Computed values

According to r2SCAN, a Si dangling bond (backed by three Si, a centre of the Pb family) near the interface of Si(111) surface covered with SiO₂ (in the silicon, 0.9 Å away from interface 2) (remark: one site in one model; one charge is only metastable; the same calculation in HSE06 failed its lab check) has an Et − Ev (+1/0), Si of -0.16 eV.